DFT results

[HSE06] tetragonal Ni-Pd-Pt compound NiPd12Pt3 (P4/mmm, #123): calculated band gap = 0.00 eV
[r2SCAN] rhombohedral Pa2O4Te (R-3m, #166): calculated band gap = 0.10 eV
[HSE06] orthorhombic iron chromium iridium oxide FeCr2IrO8 (Cmmm, #65): calculated band gap = 0.00 eV
[HSE06] triclinic CsH3As4O12 (P1, #1): calculated band gap = 5.11 eV
[GW (G0W0 from r2SCAN)] orthorhombic calcium zirconium trioxide (Cmcm, #63): calculated band gap = 5.88 eV
[r2SCAN+rVV10] Ba2SrLaS4 (P2/m): calculated band gap = 0.00 eV
[HSE06] triclinic CdGa2TeSe3 (P1, #1): calculated band gap = 2.18 eV
[HSE06] monoclinic YbH2P2O7 (C2/c, #15): calculated band gap = 2.43 eV
[r2SCAN] orthorhombic Mn-Rh-Zn compound MnRh5Zn6 (Immm, #71): calculated band gap = 0.00 eV
[HSE06] C21H15NO8 (P1): calculated band gap = 3.60 eV
[HSE06] rhombohedral sodium lead indium oxide Na3PbIn3O8 (R-3m, #166): calculated band gap = 3.03 eV
[HSE06] tetragonal Cs5CoO2Te (P4/mmm, #123): calculated band gap = 1.91 eV
[r2SCAN] tetragonal Rh-Pt compound RhPt2 (I4/mmm, #139): calculated band gap = 0.00 eV
[HSE06] TlNiRu2O8 (C2/m): calculated band gap = 0.00 eV
[HSE06] Cs2ZnSnCl6 (Fm-3m): calculated band gap = 2.67 eV
[HSE06] monoclinic calcium tantalum vanadium oxide Ca2TaVO6 (P2_1/c, #14): calculated band gap = 2.59 eV